Formula & System & Functional & Mean d_Hf-F to the surface prior to the kick [Å] & Mean Hf-F bond length within the group before the kick [Å] & net Bader (AIM) charge on the group in the pre-recoil state [e] & Initial Bader charge of the Hf recoil atom [e] & Mean Bader charge ⟨q_F⟩ of its bonding partners before the recoil [e] \\
\hline
fluorinated monoclinic HfO2(-111), with 18.3 F per nm², then modified (O replaced by 2 F: 2.3 per nm²) & recoil ejection of HfF2 from the surface, outward momentum normal to the surface imparted to the entire HfF$_{2}$ moiety, attached via 5 Hf–F bonds with its Hf lying 1.52 Å beneath the topmost atom, 1.31 nm² simulation cell, 0 K & DFT-r2SCAN & 2.19 & 1.87 & 1.49 & 2.77 & -0.73 \\